First-principles data

O4SiZr (I41/amd), aluminum-for-silicon substitution, net magnetization 1 μB (q = 0), 0 μB (q = -1) by DD-r²SCAN (remark: the same atoms are lower as another defect; the carrier changes its orbital on the way; such barriers missed their lab check, and real ones can be far lower) -> Marcus-theory energy barrier to hole capture, initial charge -1 0.00 eV
SiO2 (amorphous, surface OH: 4.1 nm⁻²), band of the bend of OH bonded to Si (the higher in wavenumber of 2 such; one mode per cell) at the reacting site after the step O-H* + O-Ru(C5H5)* → (O)2Ru* + CpH (earlier: RuCp2 binds at O-H and loses Cp as CpH), A_cell = 1.5 nm² by rev-vdW-DF2 (remark: such values missed their lab check in r2SCAN+rVV10; one small patch, and a learned potential made the glass; the product may have lower forms) -> ω_harm 1091 1/cm
wurtzite GaN (P63mc), Ge on Ga's site next to interstitial N, net spin 1 μB at charge +1 and 0 μB at charge 0 by HISS (remark: such values missed their lab check) -> full width at half maximum of the emission band at 0 K for electron capture at charge +1 0.43 eV, emission bandwidth at 0 K for hole capture by a center of charge 0 0.49 eV
non-crystalline In-Zn oxide of metal composition In:Zn = 2:1, Zn atom (bonded to 5 O; to 4 O without the defect; 2.64 Å from the defect) at interstitial H (charge -1; as a hydroxyl; nearest metals Zn at 2.4 Å, In at 2.5 Å, Zn at 2.6 Å, In at 2.8 Å and In at 3.1 Å) by HSE06 on r²SCAN geometries (remark: such values missed their lab check; a learned potential made the glass; metals trap two of the electrons, and in HSE06 such forms are almost never as stable as charge +1; includes a lasting rearrangement of the glass) -> QCC C_Q for Zn-67 22.4 MHz
4H-CSi, silicon antisite on the carbon site next to an interstitial nitrogen atom, 4H polytype, charge +1, C1 symmetry, local vibrational mode: the 3rd highest of 5, in a phonon gap by r2SCAN meta-GGA (remark: its lab check passed, but had no case like this) -> isotopic shift Δν in the harmonic approximation (³⁰Si relative to ²⁸Si at the Si atom of the defect) -4.8 1/cm, Δν_harm (¹²C→¹³C, one C at 2.10 Å from defect Si) -13.6 1/cm
hexagonal La2O3, yttrium-for-lanthanum substitution next to an interstitial hydrogen atom, 0 charge state, S = 1/2, symmetry close to Cs by HSE06 hybrid DFT (remark: this charge is never the stable one) -> total spin population on the H atoms 0.65 electrons, total spin population on the La atoms 0.00 electrons, total spin population on the O atoms 0.35 electrons, total spin population on the Y atoms 0.00 electrons
pristine InAs(110) surface, etch step *AsH2 + *AsH → *As + AsH3(g) (AsH3 forming from AsH2 and a neighbouring AsH; once the site has reacted with 3 HBr), A = 1.57 nm² per surface cell by transition-state theory on RPBE//r²SCAN+rVV10 (remark: not checked against measurements; a higher saddle may lie on the way; the initial surface may have a lower form) -> base-10 logarithm of the rate constant over the barrier, in s⁻¹, at 25 °C -6.6, base-10 logarithm of the rate constant over the barrier, in s⁻¹, at 250 °C 2.1, base-10 logarithm of the rate constant over the barrier, in s⁻¹, at 600 °C 6.8
the reaction CH3CH2I* → CH2CH2I* + H* on Ir(111) precovered with 3.1 acac per nm², 1.61 nm² cell, acac: acetylacetonate by harmonic transition-state theory on r²SCAN+rVV10//rev-vdW-DF2 (remark: the same calculation in rev-vdW-DF2 missed its lab check on clean surfaces' barriers; the layer has a lower arrangement that the search missed; the barrier may be too high, as the path starts above the reactants' lowest state; the layer rearranges into a higher form than its reference, and a lower one may exist; the search may have missed a lower arrangement of the layer) -> log₁₀ of the forward rate constant k_f (s⁻¹) at 200 °C 0.7, log₁₀ of the forward rate constant k_f (s⁻¹) at 300 °C 2.7, log₁₀ of the forward rate constant k_f (s⁻¹) at 400 °C 4.1, log10 of the reactive sticking coefficient at 300 °C, neglecting site blocking by the layer -10.4